HSE06 gives an O vacancy in amorphous In-Ga-Zn oxide (In:Ga:Zn = 3:1:1) (mean over 3 sites with 2 In + 1 Ga around the O site) (remark: a learned potential made the glass; not checked against measurements) a lowest vacancy hopping barrier for a single hop in the +2 charge state of 0.35 eV.
transition-state theory with Eckart tunneling on r²SCAN-D4//ωB97X-D3(BJ) predicts that the gas-phase protolysis MnCp2 + N2H4 → Mn(NH2NH)Cp + CpH (remark: the same calculation in ωB97M-V missed its lab check on rates; a ground state's spin is unsure) has a log10 of the high-pressure-limit rate constant (cm³ molecule⁻¹ s⁻¹) at 100 °C of -20.7, a log10 of the high-pressure-limit rate constant (cm³ molecule⁻¹ s⁻¹) at 200 °C of -19.3, a log10 of the high-pressure-limit rate constant (cm³ molecule⁻¹ s⁻¹) at 300 °C of -18.3 and a log10 of the high-pressure-limit rate constant (cm³ molecule⁻¹ s⁻¹) at 400 °C of -17.6.
B2GP-PLYP-D3(BJ)//ωB97X-D3(BJ) gives the gas-phase ion-pair formation e⁻ + AlH2Me → AlHMe⁺ + H⁻ + e⁻ (remark: not checked against measurements) a thermochemical threshold E_th(0 K) of 9.57 eV.
r²SCAN+rVV10 gives the reaction N-H* + MoCl5 → N-MoCl4* + HCl on amorphous Si3N4 with 4.3 NH2 and 4.3 NH per nm² (1.16 nm² cell) (remark: this method missed its lab check on barriers; its edge-sharing tetrahedra may be unusually reactive; one patch of a glass that a learned potential made; the slab has a lower form) a ΔE_TS (vs. separated reactants) of -1.00 eV.
transition-state theory on r²SCAN+rVV10 predicts that the reaction PhCOOH → C7H5O2* + H* (by O-H scission; PhCOOH = benzoic acid) on bare (111) face of copper (0.88 nm² surface unit cell, gas-phase pressure of 10 Pa) (remark: this method missed its lab check on sticking probabilities) has an Arrhenius activation energy for reaction from the adsorbed state (250 °C) of 0.54 eV, a log10 of the prefactor of the reaction from the adsorbed state in s⁻¹ at 250 °C of 12.6, a log10 of the first-order rate constant for reaction of the adsorbed species, in s⁻¹, at 250 °C of 7.4, a log10 of the reverse rate constant in s⁻¹ at 250 °C of 4.4 and a log10 of the reaction probability per impingement at T = 250 °C of -0.8.
HSE06 gives a nearest-neighbor Va_Si–C_Si pair in 4H-SiC (4H polytype, charge -1, spin 3/2, on the hexagonal site of Si and the quasi-cubic site of Si, about Cs symmetry, nucleus: C with 1 C at 1.69 Å and 3 Si at 1.93 to 1.94 Å, 2.73 Å from the atom with the most spin) a ¹³C hyperfine tensor eigenvalue with the smallest absolute value of 10.7 MHz, a ¹³C hyperfine tensor eigenvalue with the second-largest absolute value of 12.3 MHz, a ¹³C hyperfine tensor eigenvalue with the largest absolute value of 13.9 MHz and a core-polarization contribution to the ¹³C isotropic hyperfine coupling constant of -2.49 MHz.
ωB97M-V//ωB97X-D3(BJ) gives the gas-phase dissociation ScMe2⁺ → ScMe⁺ + CH3 (remark: not checked against measurements) an energy of dissociation at 0 K of 2.65 eV.
HSE06 gives interstitial H in h-BN (P63/mmc) (at the measured lattice, charge 0, spin 1/2, about C3v symmetry, nucleus: N with 3 B at 1.45 Å, 3.26 Å from the atom with the most spin, mean of 3 alike) (remark: this charge is never the stable one) a ¹⁴N isotropic hyperfine coupling constant of 0.46 MHz, a ¹⁴N anisotropic hyperfine constant b (A∥ = a + 2b) of 0.64 MHz, a C_Q(¹⁴N) of -0.06 MHz, a N↑ − N↓ in the atom's Voronoi cell of 0.012 electrons and a N_p↑ − N_p↓ in the atom's PAW sphere of 0.009 electrons.
PBEsol + Boltzmann transport with a constant mean free path predicts that Mo2OsB2 (Pnnm) (r2SCAN structure, axes c < a < b) (remark: the same calculation in r2SCAN missed its lab check) has a 1/(e·abs(mean R_H)) at 295 K of 12.1 ×10²² cm⁻³ and a Hall mobility per nm of mean free path at 295 K of 0.408 cm²/Vs.
RPBE//r²SCAN+rVV10 gives the reaction O(surface) + Cl2(g) → 2 Cl(surface) + 1/2 O2(g) on chlorine-modified α-quartz SiO2(0001), obtained from the bare siloxane-terminated surface by replacing 2.8 O/nm² with 2 Cl apiece (cell area 1.44 nm²) (remark: not checked against measurements; a rebuilt layer, which a real surface needn't reach) a mean ΔE_rxn from zero up to this coverage of 0.93 eV.
RPBE//PBE0-D3(BJ) gives the gas-phase reaction Al(N(CH3)2)(C2H5)2 → AlH(C2H5)2 + CH3NCH2 (remark: the same calculation in ωB97M-V missed its lab check on main-group barriers; the saddle lies below the separated products) an activation enthalpy at 298 K (one step) of 139.1 kJ mol⁻¹.
HSE06 gives model 2 of an O vacancy with added 2 F near the a-SiO2/a-InGaZnO4 interface (6.6 angstroms inside the InGaZnO4 (amorphous) from interface 1) (remark: one site in one model) a total spin moment in charge state 0 of 0.00 μ_B.
PBEsol ΔSCF on r²SCAN+rVV10 geometries predicts that a C atom (bonded to H, O and 2 C; one of 3 alike) of gaseous triisopropoxoaluminium (Al(OiPr)3) (free molecule) (remark: its lab check passed, but lacked some of these elements) has a C 1s XPS binding energy on the vacuum scale with single-line experimental calibration of 291.97 eV and an E_B(C 1s) − E_B(C 1s of C bonded to 4 H in gas-phase CH4) of 1.13 eV.
B2GP-PLYP-D3(BJ)//ωB97X-D3(BJ) predicts that gaseous SnOCl (name: chlorooxotin) (remark: not checked against measurements) has a first vertical ionization energy of 10.29 eV, an IE_ad (rearranged cation structure) of 8.66 eV, an EA (vertical) of 3.03 eV, an EA (adiabatic) of 3.41 eV and a vertical electron detachment energy of the anion of 3.81 eV.
r²SCAN predicts that an ordered alloy with B on 1 of 8 Al sites in AlN (No. 186) (wurtzite-type, uncharged Al7BN8 cell in space group P3m1, [0001] tensile loading with all other stresses relaxed to zero) has a lateral strain in the [2-1-10] direction at 8.8% elongation of -1.3 %.
transition-state theory on ωB97M-V//r²SCAN+rVV10 gives the reaction Si-H* + RuCpEt(CO)2 → Si-RuEt(CO)2* + CpH (RuCpEt(CO)2 = dicarbonyl(cyclopentadienyl)(ethyl)ruthenium) on Si(100)-(2×1), with one H on each dimer atom (1.18 nm² cell, gas at 10 Pa) (remark: r2SCAN+rVV10 missed its lab check on sticking probabilities) a log10(r_net / s⁻¹) per site at 150 °C, competing reactions neglected of -19.3, a log10(r_net / s⁻¹) per site at 250 °C, competing reactions neglected of -15.6, a log10(r_net / s⁻¹) per site at 350 °C, competing reactions neglected of -13.2 and a log10(r_net / s⁻¹) per site at 450 °C, competing reactions neglected of -11.4.
r²SCAN+rVV10 predicts that the reaction Si-H + HF → Si-F + H2 of one molecule with one Si-H bond in silicon-rich hydrogenated amorphous silicon nitride (SiN:H) with 13% H (modelled as Si52N56H16) (at one 1.49 Å bond picked for a low transition state, with the attacked Si bonded to 1 H, 2 N and 1 Si, and the leaving H to 1 Si, at the transition state) (remark: the glass is a bond-switching model) has an imaginary frequency ω_i of the unstable mode in an otherwise rigid glass of 734 1/cm, a d(Si–H) between the attacked and leaving atoms of 1.69 Å, a r(Si_attacked–F_molecule) of 2.13 Å, a F(molecule)–H(transferred) distance of 1.22 Å and a H···H separation (leaving atom to transferred atom) of 0.96 Å.
ωB97X-D3(BJ) gives gaseous GeMe3(OtBu) (name: (tert-butoxy)trimethylgermane) a Hirshfeld charge on Ge of 0.46 e, a Hirshfeld partial charge on each Me ligand of -0.09 e and a net charge on the t-BuO group from Hirshfeld population analysis of -0.20 e.
r²SCAN with half a core hole predicts that an O atom (neighbours Ga at 1.83 Å (which has 4 O), Ga at 1.83 Å (4 O), Zn at 2.03 Å (4 O)) in low-density amorphous InGaZnO4 (5.24 g/cm³) (undefected host, quenched structure no. 4, broadening width 1 eV, energies corrected to reproduce the experimental peak in ZnO) (remark: such values missed their lab check; a learned potential made the glass) has an O K-edge absorption onset at a cross section of 0.25 Mb of 532.37 eV, a spectral centroid E_c of the oxygen K-edge absorption in the range 528 to 548 eV of 539.27 eV, an oxygen K-edge absorption peak energy (1st of 2 peaks) of 536.7 eV and an energy of the 2nd of 2 peaks in the O K-edge XANES of 538.4 eV.
LAK on r²SCAN geometries gives an O atom (neighbours Zn at 2.04 Å (which has 4 O), In at 2.17 Å (5 O), In at 2.24 Å (5 O), In at 2.26 Å (5 O); 2.33 Å from the defect) at interstitial H (charge 0; as H on metal; nearest metals In at 2.0 Å, In at 2.2 Å, Ga at 2.3 Å, In at 2.5 Å and In at 3.3 Å) in amorphous In-Ga-Zn oxide (In:Ga:Zn = 4:2:3) (remark: a learned potential made the glass; this form is never the stable one in HSE06) an integrated s spin density within the atom's PAW sphere of 0.004 electrons and a n_p↑ − n_p↓ within the atomic PAW sphere of 0.093 electrons.
r²SCAN on r²SCAN+rVV10 geometries gives a surface O atom (bonded to Mo of the adsorbate; 2.0 Å above the adsorbate-free surface's top heavy atom) beside reacted MoF6 (split into F5MoO (with O from the slab, with no bond to the surface) and F (on Al)) on a-Al2O3 functionalized with OH at 7.2 groups/nm² (adsorption density 0.90 nm⁻²) (remark: one small patch, and a learned potential made the glass; the surface is metastable, as it has a lower form; includes a rearrangement of the slab; other products may be lower) a ground-state Bader charge of O of -0.68 e.
PBEsol on rescaled r²SCAN geometries predicts that a free-standing 0.44 nm diameter [010] nanowire of TiSi2 (No. 70) (bulk lattice parameters ordered a < b < c, periodic unit Ti3Si6 with 9 atoms) (remark: partly reconstructed from the ideal cut) has a Fermi-level density of states D(E_F) after broadening (E_F lying in the energy gap) of 0.0118 states/(eV atom).
harmonic transition-state theory on rev-vdW-DF2 predicts that CH3N(C)CH2CN(CH)CH3(ads) → CH3N(C)CH2CNCH3(ads) + CH(ads) on Ni(111) (remark: this method missed its lab check on barriers) has a log10 k_fwd (s⁻¹) at 200 °C of 8.1, a log10 k_fwd (s⁻¹) at 300 °C of 8.9, a log10 k_fwd (s⁻¹) at 400 °C of 9.5 and a log10 of the reverse rate constant in s⁻¹ at 300 °C, per site at unit coverages of 1.2.
r²SCAN predicts that Cl on O's site next to a vacancy of O in HfSiO4 (I41/amd) (in the lowest form on its migration path) (remark: a rival form or path lies close; not checked against measurements) has a lowest principal elastic dipole moment at charge +3 and E_F = E_v (positive sign: defect expands the lattice) of 4.5 eV, an intermediate principal value of the elastic dipole tensor (positive = expansive) for charge state +3, Fermi level at the VBM of 16.9 eV and a largest eigenvalue of the defect force-dipole tensor at charge +3, with the Fermi level at the valence band edge (positive when the defect expands the lattice) of 22.7 eV.
scalar-relativistic MP2 predicts that an isolated Ge⁰–Rb⁰ atom pair (lowest state found, referenced to the free atoms) (remark: not checked against measurements) has an E_int at R = 2.6 Å of -0.786 eV.
HSE06 gives Ni_Hf in baddeleyite-type HfO2 (ground-state configuration in each charge state) (remark: the spin is unsure; the supercell may bias an open shell's anisotropy; not checked against measurements) a minimum principal component of the elastic dipole tensor for q = 0 (positive = expansive) of -10.3 eV, an intermediate eigenvalue of the elastic dipole tensor in charge state 0 (positive for lattice expansion) of -2.6 eV and an elastic dipole tensor, max. principal value (q = 0, > 0 for expansion) of 2.7 eV.
ωB97M-V//PBE0-D3(BJ) gives the gas-phase reaction NbI5 + NH3 → NbI4(NH2) + HI (remark: not checked against measurements) a ΔH_rxn at 298 K of 16.2 kJ mol⁻¹, a Gibbs free energy of reaction at 298 K and 1 bar of 14 kJ mol⁻¹, a Gibbs free energy of reaction at 500 K and 1 bar of 11 kJ mol⁻¹ and a Gibbs free energy of reaction at 700 K and 1 bar of 8 kJ mol⁻¹.
HSE06 predicts that a vacancy of Ge in zinc-blende SiGe (F-43m) (an ordered alloy, net spin 0 μB at charge 0 and 1 μB at charge -1) (remark: the same atoms are lower as another defect; the spin is unsure; such barriers missed their lab check, and real ones can be far lower) has a Marcus barrier for electron capture in charge state 0 of 0.22 eV and a Marcus-theory energy barrier to hole capture, initial charge -1 of 0.16 eV.
ωB97M-V//ωB97X-D3(BJ) predicts that gaseous GeH3(OSiMe3) (name: (trimethylsiloxy)germane) (remark: not checked against measurements) has a first vertical ionization energy of 9.91 eV and an IP_ad of 9.05 eV.
HSE06+rVV10 on r²SCAN+rVV10 geometries predicts that one V atom on free-standing pristine monolayer 1T-ZrS2 (remark: the same calculation in r2SCAN+rVV10 missed its lab check; may not be converged) has an E_sheet + E_free atom − E_sheet+atom at the most stable site of 3.38 eV and a saddle-point energy for permeation relative to the free atom of -0.71 eV.
optB86b-vdW on r²SCAN geometries predicts that Cu_W in W2C (No. 162) (chemical potentials bounded by the elemental phases or spontaneous vacancy formation, competing compounds not considered) (remark: not checked against measurements) has a defect formation energy of dissolved Cu, W-rich chemical potentials, bulk Cu reference of 1.20 eV and a defect formation energy of dissolved Cu, C-rich chemical potentials, bulk Cu reference of 1.12 eV.
r²SCAN-D4//ωB97X-D3(BJ) gives the polar dissociation of an isolated WF5(NH2) molecule to WF4(NH2)⁺ and F⁻ by electron impact (remark: not checked against measurements) a thermochemical threshold E_th(0 K) of 9.64 eV.